Calculated properties

| formula | symmetry | case | method | remark | result |
|---|---|---|---|---|---|
| an adlayer of atomic Al on Rh(111) | - | 1.01 nm² cell | rev-vdW-DF2 | not checked against measurements; lies above a mixture of thinner and denser layers in rev-vdW-DF2 | mean formation energy per adsorbate under Al-rich conditions (μ_Al of the bulk solid) at 4.0 nm⁻² -1.18 eV; mean formation energy per adsorbate under Al-rich conditions (μ_Al of the bulk solid) at 6.0 nm⁻² -1.23 eV |
| 2H-MoS2 | P63/mmc | interstitial Si | r2SCAN+rVV10 with HSE06 band edges | a lower state may be missing | q_max (stable charge states) 2 e; minimum stable charge state -2 e |
| bare Cu(111) surface | - | MoCl5 adsorbed on a full inhibitor layer of pyridine (bound by pyridine → C5H4N* + ½ H2; 4.7 per nm²), less one molecule per cell,, 1.48 nm² slab cell, gas phase at 10 Pa | transition-state theory on r2SCAN+rVV10 | not checked against measurements; with estimated vibrations | log10(equilibrium coverage) of the molecularly adsorbed species at 400 °C, as a fraction of sites and with reactions neglected 0.0 |
| gaseous SeH(tBu) | - | name: (tert-butyl)hydridoselenium | PBE0-D3(BJ)//ωB97X-D3(BJ) | not checked against measurements | adiabatic ionisation energy 8.40 eV |